Compound, Space group, System, Method, Mean outward NN displacement Δr around the defect [angstrom], Maximum host-atom displacement [angstrom]
Sr3Mg3Ga8, C2/m, "neutral Sr vacancy (site 1 of 2), 28-atom cell", r2SCAN, -0.024, 0.081
Pt2Cu3, C2/m, "neutral Pt vacancy, 30-atom cell", r2SCAN, -0.047, 0.082